At the HSE06-D3(BJ)//r2SCAN+rVV10 level, the reaction O-H* + Si2Cl6 → O-SiCl3* + SiHCl3 (first ligand exchange; SiCl3 = trichlorosilyl) on a-SiO2 (4.1 OH/nm²) (in-plane supercell area of 1.45 nm²) (remark: r2SCAN+rVV10 missed its lab check on barriers; a lower path may exist; one patch of a glass that a learned potential made) shows a transition-state energy above the adsorbed reactants of 1.67 eV, a saddle-point energy relative to the reactant asymptote of 0.77 eV, a backward activation energy from the adsorbed product complex of 2.93 eV and an overall kinetic barrier (largest E_later − E_earlier over all pairs of states, counting desorption) of 1.67 eV.